Computed values

According to r2SCAN+rVV10, the etch step (*Ge)(*GeH)(*Si)Si(OH) + HF(g) → (*Ge)(*GeH)SiF(OH) + *SiH (HF breaking the Si-Si back bond) on Si0.5Ge0.5(100) surface with OH on the Si atom and H on the Ge atom of every dimer, on alternating sides of the dimer row (reacting Si initially bonded to O (1.66 Å), Si (2.36 Å), Ge (2.40 Å) and Ge (2.47 Å), breaking the 2.36 Å bond, cell area 1.22 nm²) (remark: not checked against measurements; one random arrangement of the alloy) has an adsorption energy ΔE_ads of the unreacted species (more negative = more strongly bound) of -0.73 eV and a ΔE (separated reactants → product) of -1.05 eV.
At the r2SCAN+rVV10 level, the etch step (*O)2SiF2 + HBr(g) → (*O)SiBrF2 + *OH (HBr breaking the Si-O back bond; once the site has reacted with 1 HF) on α-cristobalite SiO2(101) with 4.9 single silanols per nm² (1.63 nm² cell) (remark: not checked against measurements) shows an adsorption energy ΔE_ads of the unreacted species (more negative = more strongly bound) of -0.44 eV, a ΔE (separated reactants → product) of 0.25 eV and a reaction energy at the most favourable site found (product relative to separated reactants) of 0.10 eV.
At the HSE06-D3(BJ)//r2SCAN+rVV10 with a ωB97M-V cluster correction level, the etch step (*Si)3SiH + I(g) → (*Si)3Si• + HI(g) (I• taking H) on Si(111), with one H on each top Si atom (1.15 nm² cell) (remark: not checked against measurements; without the halogen atom's spin-orbit coupling) shows an adsorption energy ΔE_ads of the unreacted species (more negative = more strongly bound) of -0.27 eV and an energy of the separated products relative to the separated reactants of 0.25 eV.
At the rev-vdW-DF2//r2SCAN+rVV10 level, the reaction N-SiH2I* + H → N-SiHI* + H2 (hydrogen abstraction by a radical; following N-H* + SiH2I2 → N-SiH2I* + HI; the grafted Si is bonded to one NH of the surface) on β-Si3N4(0001) with NH2 at 6.0 × 10¹⁴ cm⁻² and NH at 6.0 × 10¹⁴ cm⁻² (in-plane supercell area of 1.50 nm²) (remark: not checked against measurements; no other adsorption site was searched) shows a binding energy of the reactant to the surface (negative if bound) of -0.11 eV.